Computed values

At the r2SCAN+U level, MnCrBO4 [Pnma] shows a volume of 9.7 Å³/atom.

At the r2SCAN+rVV10 level, VMoS4F [P-1, #2] shows a calculated density of 3.82 g/cm³, an energy relative to the most stable decomposition products of 82 meV/atom and an E_coh of 4.73 eV atom⁻¹.

According to r2SCAN+DMFT at 600 K with a fixed double counting, paramagnetic, LiCo2Ge [Fm-3m, #225] (double counting: fixed, bands: r2scan, kelvin: 600) has a paramagnetic DMFT band gap of 0.0 eV, an effective mass enhancement from dynamical mean-field theory of 1.40, a coefficient of the T-linear electronic heat capacity per formula unit in DMFT of 4.9 mJ/(mol K²), a largest PM-state long-lived site magnetic moment along one axis calculated with DMFT of 0.10 μ_B and a maximum DMFT instantaneous local moment √⟨m_z²⟩ of 1.35 μ_B.

According to r2SCAN, V2Mn3Ge [P6_3/mmc, #194] has a ΔH_f of -0.08 eV atom⁻¹.

According to r2SCAN, Ti4FeCo [F-43m, #216] has a bulk elastic modulus of 130 GPa.

At the r2SCAN level, Ti2RuO6 [Pmn21] shows a volume of 10.4 Å³/atom.

According to r2SCAN, Sr6C [C2/m, #12] (remark: the magnetic order is undecided) has a largest site-resolved magnetic moment of 0.05 μ_B, a volume magnetization μ_0M of 0.02 T and a magnitude of the spin polarization at the Fermi level of 19 %.

According to r2SCAN, Rh2Sb [Fm-3m, #225] has a net magnetic moment μ of 0.00 Bohr magnetons per atom.

At the r2SCAN+U level, Sr2NiRhO6 [Fm-3m, #225] shows a ΔH_f of -1.90 eV atom⁻¹.

According to r2SCAN+U, Cr2TcO6 [P42/mnm] has a theoretical E_gap of 0.00 eV.

At the r2SCAN+rVV10 level, Si2CO2 [C2] shows a ΔH_f of -1.83 eV atom⁻¹.

At the r2SCAN+rVV10 level, ScCoBi7 [P3m1, #156] shows a ΔH_f of -0.10 eV atom⁻¹.

According to r2SCAN, Zn2PN3 [Imm2] has a volume of 10.4 Å³/atom.

At the r2SCAN+U level, Mn2O(PO4) [C2/c] shows a net magnetic moment μ of 0.00 Bohr magnetons per atom.

According to r2SCAN, PtGeO3 [Pmma, #51] (spin-paired calculation) has a theoretical E_gap of 1.12 eV.

At the HSE06+D3 level, zinc telluride [R3m, #160] shows an energy relative to the most stable decomposition products of -319 meV/atom.

At the r2SCAN level, the Zr5Pt3C (11-20) surface [P6_3/mcm, #193] shows a work function Φ of 4.15 eV.

At the r2SCAN+rVV10 level, AlWO5 [Pc, #7] shows a calculated density of 6.19 g/cm³, an energy relative to the most stable decomposition products of 68 meV/atom and an E_coh of 6.24 eV atom⁻¹.

At the r2SCAN level, Pa2CoC2 [I4/mmm] shows a shear modulus G of 56 GPa and a Young's modulus E of 149 GPa.

According to r2SCAN, full-Heusler Fe2TiGe [Fm-3m] has a calculated density of 8.18 g/cm³ and an E_coh of 4.76 eV atom⁻¹.

According to r2SCAN+U, Y2Cu2O5 [Pmmn, #59] has a largest site-resolved magnetic moment of 0.61 μ_B, a volume magnetization μ_0M of 0.00 T and an energy change from FM to the most stable non-FM ordering of -62 meV per magnetic atom.

At the r2SCAN level, HfMn4Si3 [Cmcm, #63] shows a calculated density of 7.48 g/cm³, an energy relative to the most stable decomposition products of 31 meV/atom, an E_coh of 4.63 eV atom⁻¹ and a total density of states (TDOS) at E_F of 0.40 per eV per atom.

According to r2SCAN, V8Mn12C5 [Pmmm, #47] has a bulk elastic modulus of 123 GPa.

At the r2SCAN+rVV10 level, NbNSe [R-3m, #166] shows a volume of 16.6 Å³/atom.